First-principles data

r2SCAN gives rutile germania (P4₂/mnm) a lattice constant a of 4.411 Å, a c-axis lattice parameter of 2.870 Å, a D_calc of 6.223 g/cm3, a ⟨dNN⟩ of 1.877 Å and a minimum distance between any two atoms of 1.877 Å. When it is measured, a = 4.395, c = 2.852 Å (argutite (tetragonal)) and the density is 6.2777 g/cm³ (rutile, 298 K, X-ray density).

r2SCAN predicts that Zr4CN3 (C2/m) has a lattice constant a of 5.661 Å, a lattice constant b of 3.270 Å, a c-axis lattice parameter of 10.83 Å, a D_calc of 7.051 g/cm3, a ⟨dNN⟩ of 2.299 Å and an average distance from Zr to its 6 nearest neighbors of 2.311 Å.

r2SCAN gives MoRe₂Se₄ (P1) a lattice constant a of 6.728 Å, a lattice constant b of 6.731 Å and a c-axis lattice parameter of 6.732 Å.

PBEsol predicts that ScTaB4 (Pmmm) has a lattice constant a of 3.085 Å, a lattice constant b of 3.357 Å and a c-axis lattice parameter of 5.357 Å.

PBEsol gives Al₄Ba (I4/mmm) a lattice constant a of 4.517 Å, a c-axis lattice parameter of 11.28 Å, a D_calc of 3.538 g/cm3, a ⟨dNN⟩ of 2.841 Å and a minimum distance between any two atoms of 2.668 Å. When it is measured, a = 4.57, c = 11.25 Å (Al4Ba type) and the density is 3.54 g/cm³ (X-ray density).

PBE gives Si₄TiW (F222) a lattice constant a of 4.686 Å, a lattice constant b of 8.301 Å, a c-axis lattice parameter of 8.568 Å, a D_calc of 6.857 g/cm3, a ⟨dNN⟩ of 2.516 Å and a minimum distance between any two atoms of 2.491 Å.

PBEsol gives InLiN₄Nb₂ (F222) a lattice constant a of 6.157 Å, a lattice constant b of 6.159 Å, a c-axis lattice parameter of 8.896 Å, a D_calc of 7.159 g/cm3, a ⟨dNN⟩ of 2.177 Å and an average distance from Nb to its 6 nearest neighbors of 2.184 Å.

r2SCAN+D3(BJ) gives a Sb dopant on a Te site in NbSe₂Te₂W (P-6m2) (25% Sb substitution) a lattice constant a of 3.382 Å, a c-axis lattice parameter of 14.10 Å, a mean dopant–neighbour distance over the 3 closest atoms of 2.962 Å and a volume change per atom of -1.439 %.